According to r2SCAN+D3(BJ), Ti2Sn3S7Se3 (space group P3m1) (-0.75% strain applied along the [11-20] axis) (remark: doubtful) has a lowest zone-center optical phonon frequency (negative if imaginary) of 14.85 cm^-1.

At the rVV10 level, Cu2Si (space group Immm) shows a density of states within about 0.2 eV of the Fermi energy of 0.281 states/eV per atom and a mean magnitude of the group velocity on the Fermi surface of 8.816 10⁵ m/s.

At the HSE06 level, ZrGe2CuN (space group P4/mmm) shows an E_f of 0.10 eV/atom.

According to HSE06, YScIn2N4 (space group P4mm) has an a-axis length of 3.326 Å, a c-axis lattice parameter of 9.228 Å, a ρ of 6.824 g/cm³ and an average nearest-neighbor distance of 2.258 Å.

According to HSE06, w-BN (-3% strain applied along the [11-20] axis) has a calculated band-gap energy of 6.39 eV. When unstrained BN (h-BN, P63/mmc) is measured, the band gap is 6.1 eV.

According to GGA-PBEsol, Be4CdS5 (space group I-4m2) has a Debye temperature (elastic) of 506.2 K.

According to GGA-PBEsol, Sc2IrZn (space group Fm-3m) has an E_f of -0.71 eV/atom.

According to r²SCAN, SrMoO3 (space group C2/m) has an average bond length from Mo to its 6 closest atoms of 1.986 Å.